Computed values

| formula | method | remark | result |
|---|---|---|---|
| gaseous Mo(N(CH3)2)3(OSiH3) | PW6B95-D3(BJ)//ωB97X-D3(BJ) | - | relative energy of the triplet state (singlet taken as zero) 28.5 kJ mol⁻¹ |
| gaseous WO2 | ωB97M(2)//PBE0-D3(BJ) | - | triplet energy relative to the singlet state 24.9 kJ mol⁻¹ |
| gaseous Mo(OSiH2OSiH2OH)(N(CH3)2)3 | r2SCAN-D4//ωB97X-D3(BJ) | - | relative energy of the triplet state (singlet taken as zero) 17.2 kJ mol⁻¹ |
| gaseous RhHBr2 | r2SCAN-D4//PBE0-D3(BJ) | a ground state's spin is unsure | triplet energy relative to the singlet state -19.8 kJ mol⁻¹ |
| gaseous YBr | ωB97M-V//PBE0-D3(BJ) | - | triplet energy relative to the singlet state 65.8 kJ mol⁻¹ |
| gaseous IrH(NH2)Cl3 | PW6B95-D3(BJ)//ωB97X-D3(BJ) | a ground state's spin is unsure; strong spin-orbit coupling is left out | relative energy of the triplet state (singlet taken as zero) -10.3 kJ mol⁻¹ |